First-principles data

ZrTi4S10 (No. 164); r²SCAN+D3(BJ); density ρ: 3.380 g/cc; mean nearest-neighbour (NN) spacing: 2.448 Å; a-axis length: 3.464 Å; lattice parameter c: 28.53 Å; mean distance d_avg of the 3 nearest atoms from the S site: 2.448 Å
BaSn (R-3m); r2SCAN meta-GGA; density ρ: 5.067 g/cc; mean nearest-neighbour (NN) spacing: 3.617 Å; a-axis length: 4.285 Å; lattice parameter c: 15.83 Å; shortest interatomic distance involving Sn: 3.617 Å
TiMoNiRu5 (Pmm2); r2SCAN meta-GGA; density ρ: 10.72 g/cc; mean nearest-neighbour (NN) spacing: 2.661 Å; a-axis length: 3.784 Å; b: 3.797 Å; lattice parameter c: 7.631 Å; mean distance d_avg of the 12 nearest atoms from the Ru site: 2.690 Å
V2NbO6 (No. 136); r2SCAN meta-GGA; density ρ: 5.088 g/cc; mean nearest-neighbour (NN) spacing: 1.946 Å; a-axis length: 4.600 Å; lattice parameter c: 8.970 Å; mean distance d_avg of the 6 nearest atoms from the V site: 1.961 Å